According to transition-state theory on optB88-vdW//r2SCAN+rVV10, the reaction Ir(MeCp)(chd) → C12H14Ir* + H* (by C-H scission; Ir(MeCp)(chd) = (1,3-cyclohexadiene)(methylcyclopentadienyl)iridium) on bare Ru(0001) surface (lateral cell area 1.01 nm², under 10 Pa of gas) (remark: r2SCAN+rVV10 missed its lab check on sticking probabilities; a higher saddle may lie on the way; crowded by its periodic images; with estimated vibrations) has a log10 of the reverse rate constant in s⁻¹ (250 °C) of 1.4 and a log10 of the reaction probability per collision (250 °C) of 0.0. According to transition-state theory on rev-vdW-DF2//r2SCAN+rVV10, the reaction [C4H10O3Si]H* + HfCp(NMe2)3 → [C4H10O3Si]Hf(C5H5)(NMe2)2* + HNMe2 (HfCp(NMe2)3 = (cyclopentadienyl)tris(dimethylamido)hafnium) at a full inhibitor layer of butyltrihydroxysilane (bound by Si(nBu)(OH)3 → SiC4H11O3* + ½ H2; 5.4 per nm²), less one molecule per cell, on bare W(110) surface (lateral cell area 1.48 nm², under 10 Pa of gas) (remark: not checked against measurements; a product has no bond to the surface, and might desorb; an unconfirmed saddle; the reference layer relaxed to a lower form; with estimated vibrations) has a log10 of the reverse rate constant in s⁻¹ (250 °C) of 7.9. At the transition-state theory on r2SCAN+rVV10 level, the reaction C4H11OSi* → CH3* + C3H8OSi* at a full inhibitor layer of methoxytrimethylsilane (bound by SiMe3(OMe) → SiC4H11O* + ½ H2; 2.6 per nm²) on bare Mo(110) (1.54 nm² cell) (remark: this method missed its lab check on layers' densities and losses; a higher saddle may lie on the way; other bonds change too; the products may lie far above their lowest places; with estimated vibrations) shows a log10 of the reverse rate constant in s⁻¹ (250 °C) of 6.5. At the transition-state theory on optB88-vdW//r2SCAN+rVV10 level, the reaction N-H* + MoO2Cl2 → N-MoO2Cl* + HCl on Si(100)-(2×1), with one NH2 and one H on each dimer, and every NH2 on the same side of the row (1.18 nm² cell, gas at 10 Pa) (remark: r2SCAN+rVV10 missed its lab check on sticking probabilities; the adsorbed by-product has given its proton to another atom) shows a log10 of the reverse rate constant in s⁻¹ (250 °C) of 10.4.